DFT results

formula & space group & theory & remark & result \\
\hline
Pt7Ag & Fm-3m & DFT (r2SCAN) & - & real permittivity ε′ at 633 nm -22; imaginary part of the dielectric function at 633 nm 19 \\
Y3In3HfSe8 & No. 166 & r2SCAN+rVV10 & - & principal EFG component V_zz at the Hf site -2.50 ×10²¹ V/m²; (V_xx − V_yy)/V_zz at the Hf site 0.00; magnitude of C_Q(Hf) 204 MHz; highest-frequency Hf NQR line 43.6 MHz \\
Cs2RbNpCl6 & No. 14 & r2SCAN+rVV10 & - & volume magnetization μ_0M 0.13 T \\
Sr2Au5Si3 & No. 72 & DFT (r2SCAN) & - & mean atomic volume 20.7 Å³/atom \\
Na3MoBr7 & No. 8 & r2SCAN+U+rVV10 & - & mean atomic volume 32.8 Å³/atom \\
Pd2CuAl & No. 123 & DFT (r2SCAN) & metallic, and in good metals electrons carry most of the heat & ratio of bulk to shear moduli (K/G) 2.40; longitudinal wave speed c_L 5.44 km s⁻¹; transverse elastic wave velocity v_t 2.81 km s⁻¹; average elastic wave velocity v_m 3.15 km s⁻¹; Debye temperature 393 K; κ_ph,min 1.1 W/(m K) \\
VF4 & Pmna & r2SCAN+U+rVV10 & - & m_e* 24.00 m_e \\
Ti2Pd8Au & No. 12 & DFT (r2SCAN) & - & mean Bader charge on titanium atoms 1.57 e; mean Bader charge on palladium atoms -0.36 e; mean Bader charge on gold atoms -0.24 e \\
La2NiSi & No. 160 & DFT (r2SCAN) & - & average imaginary part of the interband relative permittivity (800–2500 nm) 26 \\
Zr6FeZn2 & No. 189 & DFT (r2SCAN) & - & Drude plasma frequency 2.98 eV; v_F,rms 2.57 ×10⁵ m/s; ρ_0λ product 16.4 ×10⁻¹⁶ Ω m²; ħω_p,min 2.25 eV; highest plasma frequency ω_p in any direction 4.06 eV; resistivity scaling figure of merit ρλ for the best axis 10.8 ×10⁻¹⁶ Ω m² \\
Zn3CrN4 & No. 31 & DFT (r2SCAN) & - & m_e* 2.00 m_e \\
C6H8ClNO2 & No. 2 & r2SCAN+rVV10 & - & first-neighbor distance r(H–O) 0.98 Å; first-neighbor distance r(H–N) 1.03 Å; first-neighbor distance r(C–H) 1.08 Å; first-neighbor distance r(C–N) 1.33 Å; first-neighbor distance r(C–O) 1.34 Å; first-neighbor distance r(H–Cl) 1.98 Å \\